Calculations on monoclinic Zn₂CdSSe₂ in Cm with DD-r2SCANH yield a calculated bandgap of 2.53 eV.
With AM05, we obtain for Ti3ZnGa3Ge2 in P-62m (on the lattice of Sc3ZnGa3Ge2) a calculated bandgap of 0.00 eV.
With SOGGA, we obtain for Lu10CuAu in I4/mmm (+2.4% uniaxial strain along [001], other dimensions held) a calculated bandgap of 0.00 eV.
Calculations on MgPd5 in Cmmm (at 1.5 GPa) with TASK yield a calculated bandgap of 0.00 eV.
Calculations on tetragonal Ga₃AuNi₄ in P4/mmm with HSE12s+SOC yield a calculated bandgap of 0.00 eV.
Calculations on rhombohedral Hg₃Mg₂Se₃Te₂ in R3m (biaxially strained by +1.5% in the (0001) plane) with B3PW91 yield a calculated bandgap of 0.33 eV.
With HSE06 hybrid DFT, we obtain for orthorhombic MnCu₂GeS₂Te₂ in Fmm2 a calculated bandgap of 0.93 eV.
With HSE06 hybrid DFT, we obtain for hexagonal ZnHf₂N in P6₃/mmc (under an applied pressure of 6 GPa) a calculated bandgap of 0.00 eV.